Calculated properties

(110)-oriented CuNiPd surface (No. 107), film 3.7 angstroms in thickness by vdW-DF-cx (remark: doubtful: it includes the strain energy of another functional's geometry) → surface energy 2.4 J/m2
(110)-oriented Al4GaN5 surface (No. 87), film 18.3 angstroms in thickness by HSE06 → surface energy 2.3 J/m2
Bi3AsTe3 (P21/m), (010) surface, 10.8 Å film by HSE06 (remark: doubtful: it includes the strain energy of another functional's geometry) → surface energy 0.4 J/m2
(100)-oriented Ni3CoFe surface (No. 107), film 3.7 angstroms in thickness by EAM (force field) → surface energy 2.1 J/m2
(010)-oriented Nb3TaTi2 surface (No. 2), film 10.7 angstroms in thickness by r²SCAN → surface energy 2.4 J/m2
(11-20)-oriented Ti4C2SbP surface (No. 187), film 4.8 angstroms in thickness by HSE06 (remark: doubtful: it includes the strain energy of another functional's geometry) → surface energy 2.1 J/m2
(10-10)-oriented Cu4Pd7Ti surface (No. 164), film 11.1 angstroms in thickness by EAM (force field) (remark: doubtful: the cell's symmetry or starting geometry may have kept it from a lower structure) → surface energy 1.7 J/m2
(100)-oriented Ca5Sr4Ba4 surface (No. 87), film 7.4 angstroms in thickness by PBEsol → surface energy 0.4 J/m2
(001)-oriented CaBaSb surface (No. 129), film 17.6 angstroms in thickness by r²SCAN → surface energy 0.3 J/m2
(110)-oriented GaFeMnV surface (No. 216), film 4.0 angstroms in thickness by r2SCAN+rVV10 (remark: doubtful: it includes the strain energy of another functional's geometry) → surface energy 2.0 J/m2
(100)-oriented MoCs2OCl5 surface (No. 107), film 7.2 angstroms in thickness by r2SCAN+D3(BJ) (remark: doubtful: it includes the strain energy of another functional's geometry) → surface energy 0.2 J/m2
(101)-oriented Pd2PtMg3 surface (No. 123), film 11.5 angstroms in thickness by r²SCAN → surface energy 1.6 J/m2
(010)-oriented Ru2Zr3Si4 surface (No. 12), film 6.0 angstroms in thickness by HSE12 (remark: doubtful: it includes the strain energy of another functional's geometry) → surface energy 2.3 J/m2
(101)-oriented BiAgF4 surface (No. 123), film 9.8 angstroms in thickness by PBEsol → surface energy 0.3 J/m2
ScAgCuIn (F-43m), (110) surface, 9.2 Å film by AM05 (remark: doubtful: it includes the strain energy of another functional's geometry) → surface energy 1.4 J/m2
(110)-oriented Au5Co surface (No. 123), film 8.1 angstroms in thickness by SevenNet-l3i5 (machine-learned potential) → surface energy 0.9 J/m2
(100)-oriented AlB2P2As surface (No. 119), film 5.2 angstroms in thickness by PET-OMAD-S+D3(BJ) (machine-learned potential) (remark: doubtful: the cell's symmetry or starting geometry may have kept it from a lower structure) → surface energy 1.7 J/m2
Ta2Ir2AlSb (I-42d), (110) surface, 6.4 Å film by r2SCAN+D3(BJ)-ATM → surface energy 2.6 J/m2
(010)-oriented ZnCaTeO5 surface (No. 15), film 9.2 angstroms in thickness by r²SCAN → surface energy 1.8 J/m2
(010)-oriented NiNbTi surface (No. 46), film 12.1 angstroms in thickness by r²SCAN → surface energy 2.4 J/m2
(001)-oriented CrW2 surface (No. 63), film 8.7 angstroms in thickness by LDA (remark: doubtful: it includes the strain energy of another functional's geometry) → surface energy 3.6 J/m2
(010)-oriented TiSi surface (No. 63), film 14.0 angstroms in thickness by HSE06 (remark: doubtful: it includes the strain energy of another functional's geometry) → surface energy 2.1 J/m2
(110)-oriented Zn4Ag4Au5 surface (No. 87), film 7.1 angstroms in thickness by HSE06 (remark: doubtful: it includes the strain energy of another functional's geometry) → surface energy 1.0 J/m2
(001)-oriented Zr2Hf surface (No. 63), film 5.1 angstroms in thickness by PBEsol → surface energy 1.7 J/m2
(101)-oriented Zn2SrP2 surface (No. 139), film 11.2 angstroms in thickness by PBEsol → surface energy 0.7 J/m2
LaAuInGa2 (Imm2), (100) surface, 4.3 Å film by LDA (remark: doubtful: it includes the strain energy of another functional's geometry) → surface energy 1.1 J/m2
Sc4AsTe4 (C2/m), (010) surface, 4.0 Å film by r²SCAN → surface energy 0.6 J/m2
(110)-oriented ZnPt5 surface (No. 123), film 9.7 angstroms in thickness by vdW-DF3-opt2 (remark: doubtful: it includes the strain energy of another functional's geometry) → surface energy 2.1 J/m2
Mn3P (Cmcm), (001) surface, 3.4 Å film by PET-OMat-S (machine-learned potential) (remark: not the ground state) → surface energy 2.1 J/m2
(110)-oriented ZnIr2Hf surface (No. 225), film 4.4 angstroms in thickness by HSE06 (remark: doubtful: it includes the strain energy of another functional's geometry) → surface energy 2.2 J/m2
Sr2HfPbO6 (P21/c), (010) surface, 5.9 Å film by PBEsol → surface energy 1.0 J/m2
(101)-oriented T-NbYO4 surface, film 14.0 angstroms in thickness by HSE12s (remark: doubtful: it includes the strain energy of another functional's geometry) → surface energy 1.2 J/m2